First-principles data

At the r2SCAN level, PdGeO4 (P2/m) shows a total magnetic moment per atom of 0.0 Bohr magnetons per atom. At the HSE06 level, Y2VO5 (Pnma) shows a computed lowest direct bandgap of 3.40 eV and a computed E_gap with SO coupling of 3.36 eV. At the r2SCAN level, Ti9Si7 (I-42m) (spin-orbit: if heavy) shows a 300 K resistivity of 8-nm-wide square nanowires from r2SCAN, corrected for spin-orbit interaction where applicable of 40.7 μΩ-cm. According to DD-RSH-CAM, CH2B3N3 (Pmm2) has a computed DD-RSH-CAM minimum direct gap minus fundamental gap of 0.26 eV. According to r2SCAN, the (30-1) LuBO3 surface (C2/c) has a surface energy σ of 0.8 J/m^2. At the r2SCANh level, Ga4GeTe4 (Cc) shows a computed lowest direct bandgap of 1.58 eV and a ρ of 5.42 g/cm³. According to phonons at Γ and the response to a field (r2SCAN+rVV10), CaSnTe2 (P4/nmm) (temperature: 300, bands: hse06, carriers: holes, doping: 19) has an effective PO phonon energy ħω_PO of 16 meV. According to r2SCAN, ScZr4B4C3 (P-3m1) has an electrical resistivity at 300 K of 15 μΩ-cm. At the r2SCAN+rVV10 level, ordered Rb0.5Na0.5AlBiSb3 (Pmn2_1) shows a bulk modulus of 26 GPa. According to r2SCAN, the (110) Sc3C4 surface (P4/m) has an E_vac − EF of 3.2 eV. According to r2SCAN+rVV10, the (10-12) KSrCu2Sb2 surface (P-3m1) has an E_vac − EF of 4.0 eV. According to r2SCAN+U with independent particles and r2SCAN+U's gap, ZrTiV2O6 (R3) has a polarization anisotropy of the absorption onset of 0.00 eV, an ε∞ (IPA) of 7.42, an absorption coefficient at 589 nm of 3.38 per μm and a theoretical maximum solar cell efficiency for a film 30 nm thick of 16.0 %. According to r2SCAN, quasi-harmonic to first order, Nb3VNi2 (Fmm2) has an average linear CTE at room temperature (r2SCAN) of 7.8 ×10⁻⁶ K⁻¹, a mean linear CTE (300–1000 K, r2SCAN) of 8.2 ×10⁻⁶ K⁻¹, a Grüneisen γ (300 K, r²SCAN) of 1.60 and a thermal pressure coefficient αK_T at room temperature calculated with r²SCAN of 4.26 MPa/K. According to r2SCAN+U, ZnCoO2 (Pmc2_1) has a ρ of 5.45 g/cm³. At the r2SCAN level, the (10-2) surface of Zn3Be2S5 (P21) shows a surface energy σ of 0.5 J/m^2. According to r2SCAN, CoNiSi4 (R-3m) has a 300 K resistivity of 8-nm-wide square nanowires from r2SCAN, corrected for spin-orbit interaction where applicable of 19.8 μΩ-cm, a τ_Drude (300 K, r2SCAN, SOC-corrected where applicable) of 22.6 fs, an electrical resistivity due to phonon scattering at 77 K in the Ziman approximation, using r2SCAN with any correction for spin-orbit interaction of 0.50 μΩ-cm, an unscreened free-carrier plasma energy (r2SCAN meta-GGA, any SOC correction included) of 5.81 eV, a (1/ρ)(dρ/dT) of the phonon-limited resistivity at room temperature in r2SCAN with any SOC correction of 0.429 % per K and a r2SCAN electrical resistivity anisotropy ratio (max/min, including any SOC correction) of 1.05.